Crystal	Symmetry	experiment	Functional	Remark	Formation enthalpy [eV/atom]
Ge1 K2 Sn1 Te4	Fmm2	-	DFT (r2SCAN)	-	-0.5
Ag1 Ga1 Si5	P4/mmm	-	N12	-	0.3
S1 Si2 Te3	Cm	-	r2SCAN+D3(BJ)	-	-0.2
Ni3 Ti5	P4/mmm	-	RPA@r2SCAN	doubtful: it includes the strain energy of another functional's geometry	-0.3
BaCo2SbAs	I4mm	-	DFT (r2SCAN)	doubtful: the cells may be in different spin or electronic states, so their differences needn't come from the stated change	-0.5
Co5 Ni2 Pt1	I4/mmm	-	DFT (PBEsol)	-	0.0
Ga3 Pd1 Rh2	P4/mmm	-	DFT (LDA)	-	-0.7
Ag1 Rb1 Se1	P4/nmm	-	AM05	-	-0.7
As3 In7 P3 Sb1	R3m	-	DFT (PBEsol)	-	-0.2
Ti2AgAl3	P3m1	-	vdW-DF-C09	-	-0.1
Ga4 In1 Sb5	Imm2	-	r2SCAN+D3(BJ)	doubtful: it includes the strain energy of another functional's geometry	-0.2
C2 Ge3 Si4 Zr1	Imm2	-	DFT (PBEsol)	-	0.1
Al2 Ga1 N3	Immm	-	PET-OMAD-S (machine-learned potential)	-	-1.0
Zn3Ga	I4/mmm	-	TM	-	0.0
Mg4 S1 Se1 Te2	R3m	-	DFT (LDA)	-	-1.1
tetragonal perovskite SrHfO$_{3}$	-	SrHfO3 (monoclinic): formation enthalpy -3.6972 eV/atom (298 K)	mBEEF	-	-3.7
Cu3 Sb1 Te4	C2/m	-	hybrid DFT (HSE06)	-	0.0
Ba2 Pt3	P-3m1	-	DFT (PBEsol)	-	-0.5
Cu2 Rb2 Se1 Te1	P-6m2	-	hybrid DFT (HSE06)	-	-0.8
Al5 B3 Zr4	P-6m2	-	PET-OMAD-S (machine-learned potential)	-	-0.4
C1 Ga2 Ni2 Y1	P4/mmm	-	DFT (r2SCAN)	-	-0.3
Ga3 In1 Sb4	Pmm2	-	WC	doubtful: it includes the strain energy of another functional's geometry	-0.1
PtAg	P-3m1	-	r2SCAN+SOC	-	0.0
PdAg2Sn4	R-3m	-	DFT (PBEsol)	-	-0.1